| compound | system | functional | remark | result |
|---|---|---|---|---|
| wurtzite-type AlN with magnesium substituted on 8.33% and hafnium on 8.33% of the cation sites | (0001) film, -3% biaxial strain, Al40Mg4Hf4N48 SQS cell, homogeneous polarization switching via the h-BN-like structure | r2SCAN+rVV10 | not checked against measurements | ferroelectric switching energy barrier 562.4 meV per formula unit; energy difference between the reversed and initial states at fixed dopant positions 6.8 meV per formula unit; spontaneous polarization Ps (half the switched charge along c) 140.8 μC/cm2 |
| polar orthorhombic Hf0.5Zr0.5O2 containing Si on 6.25% of cation sites and uncompensated V_O on 1.56% of O sites | no applied stress, Hf15Zr15Si2O63 quasirandom supercell (one configuration), homogeneous reversal via polar-spacer layer interchange | PBEsol | not checked against measurements | ferroelectric switching energy barrier 27.4 meV per formula unit; energy difference between the reversed and initial states at fixed dopant positions 10.4 meV per formula unit; spontaneous polarization Ps (half the switched charge along c) 39.8 μC/cm2 |
| polar orthorhombic (Pca21) HfO2 with La on 6.25% of the cation sites and Nb on 6.25% of the cation sites | (001) film, biaxial strain ε = -2%, one Hf28La2Nb2O64 quasirandom cell, lowest-lying unconstrained +P to −P path found, 32 f.u. | HSE06 on r2SCAN+rVV10 geometries | not checked against measurements | ferroelectric switching energy barrier 33.4 meV per formula unit |
| polar orthorhombic (Pca21) HfO2 with Y on 6.25% of the cation sites and compensating vacancies on 1.56% of the O sites | (001) film at -1% biaxial strain, one quasi-random Hf30Y2O63 cell, lowest unconstrained path found for polarization reversal in 32 formula units | LDA | not checked against measurements; the path passes a structure below both polar states | ferroelectric switching energy barrier 33.3 meV per formula unit |
| polar orthorhombic (Pca21) ZrO2 with Sc on 6.25% of the cation sites and Mo on 3.12% of the cation sites | no applied stress, Zr29Sc2MoO64 quasirandom supercell (one configuration), homogeneous reversal via polar-spacer layer interchange | r²SCAN | not checked against measurements; another path to the same state is lower | ferroelectric switching energy barrier 64.2 meV per formula unit |
| polar o-HfO2 with 12.5% of the cations replaced by Sc and 3.12% of the O sites left vacant as compensation | (001) film, biaxial strain ε = 0%, one Hf28Sc4O62 quasirandom cell, lowest-lying unconstrained +P to −P path found, 32 f.u. | r²SCAN | not checked against measurements; the path passes a structure below both polar states | ferroelectric switching energy barrier 18.6 meV per formula unit |
| polar o-HfO2 with 3.12% of the cations replaced by Be and 1.56% of the O sites left vacant as compensation | uniform switching with polar-spacer interchange, (001) film, ε_biax = +2%, one quasirandom Hf31BeO63 cell | LDA | not checked against measurements | ferroelectric switching energy barrier 33.3 meV per formula unit; energy difference between the reversed and initial states at fixed dopant positions 5.6 meV per formula unit; spontaneous polarization Ps (half the switched charge along c) 44.5 μC/cm2 |
| wurtzite Al0.75Sc0.25N with Si on 6.25% of the cation sites and compensating vacancies on 2.08% of the cation sites | (0001) film at -2% biaxial strain, one quasi-random Al32Sc12Si3N48 cell, lowest unconstrained path found for polarization reversal in 48 formula units | r2SCAN+rVV10 | not checked against measurements | ferroelectric switching energy barrier 73.6 meV per formula unit |
| wurtzite-type AlN with calcium substituted on 8.33% and titanium on 8.33% of the cation sites | (0001) film, biaxial strain ε = +1%, one Al40Ca4Ti4N48 quasirandom cell, lowest-lying unconstrained +P to −P path found, 48 f.u. | HSE06 on r2SCAN+rVV10 geometries | not checked against measurements | ferroelectric switching energy barrier 66.6 meV per formula unit |
| polar orthorhombic (Pca21) ZrO2 with Ca on 3.12% of the cation sites and Nb on 6.25% of the cation sites | fully relaxed, one Zr29Nb2CaO64 SQS, uniform shift-across (SA) switching path through Pbcm, O passing through the cation planes | HSE06 on r2SCAN+rVV10 geometries | not checked against measurements | ferroelectric switching energy barrier 156.9 meV per formula unit |
| polar orthorhombic (Pca21) Hf0.5Zr0.5O2 with Sr on 3.12% of the cation sites and compensating vacancies on 1.56% of the O sites | (111) film at +2% biaxial strain, one quasi-random Zr16Hf15SrO63 cell, lowest unconstrained path found for polarization reversal in 32 formula units | r²SCAN | not checked against measurements | ferroelectric switching energy barrier 23.0 meV per formula unit |
| polar orthorhombic (Pca21) ZrO2 | (011) film at 0% biaxial strain, uniform polarization reversal with oxygen crossing the cation planes, through Pbcm | PBEsol | not checked against measurements | ferroelectric switching energy barrier 137.8 meV per formula unit; spontaneous polarization Ps (half the switched charge along c) 66.2 μC/cm2 |
| wurtzite AlN with Y on 33.3% of the cation sites | (0001) film at -1% biaxial strain, one quasi-random Al32Y16N48 cell, lowest unconstrained path found for polarization reversal in 48 formula units | r2SCAN+rVV10 | not checked against measurements | ferroelectric switching energy barrier 23.6 meV per formula unit |
| polar orthorhombic ZrO2 (space group 29) with a cation-site Ce fraction of 12.5% | (001) film, biaxial strain ε = -2%, one Zr28Ce4O64 quasirandom cell, lowest-lying unconstrained +P to −P path found, 32 f.u. | HSE06 on r2SCAN+rVV10 geometries | not checked against measurements | ferroelectric switching energy barrier 18.3 meV per formula unit |
| polar orthorhombic (Pca21) HfO2 with Al on 12.5% of the cation sites and W on 6.25% of the cation sites | zero pressure, single Hf26Al4W2O64 SQS realization, lowest switching path found with all atoms free to move independently, 32 f.u. | HSE06 on r2SCAN+rVV10 geometries | not checked against measurements; the path passes a structure below both polar states; its saddle is one of uniform reversal | ferroelectric switching energy barrier 1.8 meV per formula unit |
| polar o-HfO2 with 6.25% of the cations replaced by La and 1.56% of the O sites left vacant as compensation | biaxially strained (-2%) (001) film, single Hf30La2O63 SQS, coherent polarization reversal, O-crossing path through Pbcm (cation planes traversed) | LDA | not checked against measurements | ferroelectric switching energy barrier 143.0 meV per formula unit; energy difference between the reversed and initial states at fixed dopant positions 4.5 meV per formula unit; spontaneous polarization Ps (half the switched charge along c) 66.2 μC/cm2 |